DFT results

SnSi5C6 (space group P3m1, No. 156), +3% uniaxial strain along [11-20], other dimensions held | DFT (LDA) | hole mass (harmonic mean over directions): 0.614 m_e | energy relative to the unstrained cell: 13.21 meV/atom | uniaxial stress, positive in tension: 12.33 GPa
Ga2Al3As5 (space group I-4m2, No. 119), +1.6% biaxial strain in the (001) plane, other dimensions held | r²SCAN+D3(BJ) | hole mass (harmonic mean over directions): 0.235 m_e | energy relative to the unstrained cell: 6.004 meV/atom | mean in-plane stress, positive in tension: 2.626 GPa
CuAlCl4 (space group P2/m, No. 10), +2.4% uniaxial strain along [100], other dimensions held | PBE+D4 (remark: doubtful) | hole mass (harmonic mean over directions): 4.487 m_e
AlB7P8 (space group Pmm2) | r²SCAN+D4 | hole mass (harmonic mean over directions): 0.439 m_e
Ga2SiO5 (space group Pnma, No. 62) | DFT (PBEsol) | hole mass (harmonic mean over directions): 3.073 m_e
SiC (space group P-6m2, No. 187), +1.2% biaxial strain in the (0001) plane | GFN1-xTB (tight binding) (remark: doubtful) | hole mass (harmonic mean over directions): 1.740 m_e [experiment: unstrained SiC (phase not stated): hole mass = 1 m_e (mean value)]
MnSiCO (space group Cm, No. 8) | DFT (PBE) | hole mass (harmonic mean over directions): 1.202 m_e | largest spin moment on one atom: 4.058 μB
Sn2SSe (space group Pmn21, No. 31), -0.5% uniaxial strain along [001] | vdW-DF-C09 | hole mass (harmonic mean over directions): 0.244 m_e
BaPbZr2O6 (space group Pmm2, No. 25), -0.8% uniaxial strain along [001] | DFT (PBEsol) (remark: doubtful) | hole mass (harmonic mean over directions): 1.661 m_e
Bi2S3 (space group Pnma, No. 62), on the lattice of Bi2Se3 | DFT (PBE) | hole mass (harmonic mean over directions): 1.093 m_e
Hf2Zr3O10 (space group R-3m, No. 166), at 2.5 GPa | DFT (PBE) | hole mass (harmonic mean over directions): 0.727 m_e
YSc2AlN4 (space group R-3m, No. 166) | DFT (r2SCAN) | hole mass (harmonic mean over directions): 0.417 m_e | shear modulus (Hill average): 133.0 GPa | Young's modulus (Hill average): 328.4 GPa | elastic constant C11: 385.9 GPa | elastic constant C12: 132.3 GPa
Sn5Ge3O8 (space group Cm) | r²SCAN+rVV10 | hole mass (harmonic mean over directions): 1.786 m_e
Ba2ZrSnO6 (space group P4/mmm, No. 123), +1.2% biaxial strain in the (001) plane | DFT (r2SCAN) | hole mass (harmonic mean over directions): 1.413 m_e
NaBiF4 (space group R-3m, No. 166) | r²SCAN+D3(BJ) (remark: doubtful) | hole mass (harmonic mean over directions): 3.624 m_e
GeSi2O6 (space group C2, No. 5), +2.4% uniaxial strain along [100] | DFT (PBEsol) (remark: doubtful) | hole mass (harmonic mean over directions): 3.033 m_e